First-principles data

low-density a-InGaZnO4 model with ρ = 4.75 g·cm⁻³, In atom (bonded to 5 O; 3.77 Å from the defect) at an O vacancy holding two H (charge 0; as two H on metals; the missing O was bonded to 2 In, 1 Ga and 1 Zn; nearest metals In at 2.0 Å, Ga at 2.3 Å, In at 2.5 Å, Zn at 2.5 Å and Zn at 3.4 Å) by r²SCAN (remark: not checked against measurements; a learned potential made the glass; with the core hole its sign may differ) -> In 1s binding energy shift in the initial-state approximation, relative to the In mean in the pristine film -0.45 eV, initial-state In 1s core-level shift (CLS) from the same atom's binding energy in the pristine structure -0.24 eV